Within HSE06 hybrid DFT, Sn7GeSi6 (space group #160) is found to have a density of states within about 0.4 eV of the Fermi level of 0.084 states/eV per atom.
PrTeCl(100) (space group #129) (4.4 Å thick) was studied in PBEsol+SOC, where its surface energy equals 0.3 J/m2.
Within HSE06 hybrid DFT, InAl3Rh2Ir2Fe4Hf4 (space group #42) is found to have an energy of mixing from Hf2Fe2IrRhAl2 and Hf2Fe2IrRhIn2 in the P-4m2 structure of 5.195 meV/atom.
Within r²SCAN+rVV10, SnNiNb (space group #216) is found to have a volume of 18 Å³/atom.
Within HSEsol, Ga4AlMn3Co8 (space group #221) (remark: doubtful: it includes the strain energy of another functional's geometry) is found to have an energy of mixing from Co2MnGa and Co2AlGa in the Fm-3m structure of -6.622 meV/atom.
Within r²SCAN+SOC, W3Ta5(110) (space group #123) (6.8 Å thick) is found to have a surface energy of 3.0 J/m2.
A Sc_Zn center in kesterite SnZnCu2S4 (1 of 4 replaced) was studied in r2SCAN meta-GGA, where its lattice constant a equals 5.447 Å, its lattice constant c equals 10.93 Å, its mean distance from the doped site to its 4 nearest neighbours equals 2.461 Å and its change in volume per atom equals 2.337 %.
Within HSE06 hybrid DFT, PtFeTi2(110) (space group #123) (10.1 Å thick) is found to have a theoretical band gap of 0.0 eV.
Within HSE06 hybrid DFT, a Te_In⁰ center in In2BaTe4 (space group #97) (28-atom host supercell) is found to have a net spin moment of the cell of 1 μB and a largest spin moment on one atom of 0.284 μB.
AlPt6Mg5 (space group #71) was studied in rMS-RPBEl, where its density of states within about 0.4 eV of the Fermi level equals 0.223 states/eV per atom.
Within r²SCANh, MgGe2O3 (space group #12) is found to have a median energy of the optical transitions of 6.878 eV.
The (100) surface of Ga2Al3P3Sb2 (space group Imm2) (8.1 Å film) was studied in PET-OMat-S (machine-learned potential), where its surface energy equals 0.6 J/m2.
Within HSE06 hybrid DFT, the (110) surface of Ir3Pt (space group P4/mmm) (3.8 Å film) is found to have a work function of 6.0 eV.
Ta substituting for Ti in Mg2ZrTiO6 (space group P4mm) (1 in 4) was studied in HSE06 hybrid DFT (remark: doubtful: it includes the strain energy of another functional's geometry), where its substitution energy equals 2.0 eV.
Within MACE-MPA-0 (machine-learned potential), a H_i⁰ center in AlGaScN3 (space group #36) (24-atom supercell, elemental reference states) is found to have a defect formation energy of 0.6 eV.
Within DFT (PBEsol), CoFeLi2O4 (space group #44) is found to have an energy of formation of -1.6 eV/atom.